Within DFT (r2SCAN), Hf2ZrSi2 (P4/mbm) is found to have a modulus of rigidity (G) of 99 GPa and a Young modulus of 242 GPa.

tetragonal ordered Sr0.8Ca0.2O (#87) was studied in DFT (r2SCAN), where its modulus of rigidity (G) equals 63 GPa and its Young modulus equals 155 GPa.

orthorhombic Ba7ZrN6 (#60) was studied in DFT (r2SCAN), where its modulus of rigidity (G) equals 20 GPa and its Young modulus equals 53 GPa.

Within r2SCAN+rVV10, beta-MnS (F-43m) is found to have a modulus of rigidity (G) of 17 GPa and a Young modulus of 47 GPa.